formula  system  method  remark  result
hydrogenated amorphous silicon carbonitride (SiCN:H) with 39% H (modelled as Si36N22C28H54)  reaction Si-H + HCl → Si-Cl + H2 of one molecule with one Si-H bond, at one 1.49 Å bond picked as typical, with the attacked Si bonded to 2 H and 2 C, and the leaving H to 1 Si, before the molecule comes  r2SCAN+rVV10  the glass is a bond-switching model  q_Bader(attacked Si) 2.70 e; leaving H Bader charge -0.67 e
Si27C18O45H54 model of porous organosilicate glass (SiCOH) with two methyls for every three silicon atoms  reaction Si-CH3 + NH3 → Si-NH2 + CH4 of one molecule with one Si-CH3 bond, final state of the reaction at one representative bond, initial d(Si–C) = 1.84 Å, attacked Si bound to 3 O + 1 C, leaving C to 3 H + 1 Si, initial angles to the bond at C = 109°, 111°, 112°  r2SCAN+rVV10  the glass is a bond-switching model  q_Bader(attacked Si) 3.23 e; Bader charge on the N atom of the molecule -1.62 e
hydrogenated amorphous silicon carbide (a-SiC:H, 42 at.% H, Si40C44H60 cell)  reaction Si-CH3 + H2 → Si-H + CH4 of one molecule with one Si-CH3 bond, at one 1.88 Å bond picked as typical, with the attacked Si bonded to 4 C, and the leaving C to 3 H and 1 Si at angles of 109°, 112° and 113° to the bond, with the molecule beside it, before it reacts  r2SCAN+rVV10  the glass is a bond-switching model  q_Bader(attacked Si) 2.74 e; leaving C Bader charge -0.71 e; Bader charge on the attacking H atom of the molecule -0.02 e; transferred-H Bader charge 0.00 e
organosilica glass (SiCOH) with equimolar CH3 and Si (model composition Si22C22O33H66)  reaction Si-CH3 + H2O → Si-OH + CH4 of one molecule with one Si-CH3 bond, at the saddle point for cleavage of one 1.85 Å bond selected for a low-lying TS, attacked Si coordinated to 2 O and 2 C, departing C to 3 H and 1 Si at 111°, 111° and 113° relative to that bond  r2SCAN+rVV10  the glass is a bond-switching model  q_Bader(attacked Si) 3.08 e; leaving C Bader charge -0.61 e; Bader charge on the O atom of the molecule -1.35 e; transferred-H Bader charge 0.41 e